DFT results

## clean (001) face of HfO2 in the monoclinic phase, Cl atom (bonded to Ti; one of 2 alike) of intact adsorbed TiCl4, coverage 0.95 per nm²
r2SCAN ΔSCF on r2SCAN+rVV10 geometries results
remark: not checked against measurements; the surface is metastable, as it has a lower form; at best metastable, as a reacted form is lower
Cl 2p3/2 BE shift (reference: Cl attached to Ti in TiCl4 vapor): -1.57 eV
Cl 2p3/2 CLS in the initial-state approximation, relative to Cl bonded to Ti in isolated TiCl4 molecules: -0.41 eV
core-hole screening part of the Cl 2p3/2 CLS relative to Cl bonded to Ti in an isolated TiCl4 molecule: -1.16 eV

## cubic BAs, As–vacancy defect pair (As_{B}–Va_{B}), in its lowest form at each charge
HSE06 results
remark: not checked against measurements
thermodynamic transition level ε(0/-1) relative to the valence band maximum at a hydrostatic volumetric strain of -1.5%: 0.748 eV
thermodynamic transition level ε(0/-1) relative to the valence band maximum at a hydrostatic volumetric strain of +1.5%: 0.759 eV
(0/-1) transition level above the valence band maximum under -2% biaxial (001) in-plane strain, for the lowest-energy orientation: 0.748 eV
(0/-1) transition level above the valence band maximum under +2% biaxial (001) in-plane strain, for the lowest-energy orientation: 0.637 eV
defect level E(0/-1) − Ev in the most stable orientation, uniaxially stressed along [110] to -1% strain: 0.730 eV
defect level E(0/-1) − Ev in the most stable orientation, uniaxially stressed along [110] to +1% strain: 0.719 eV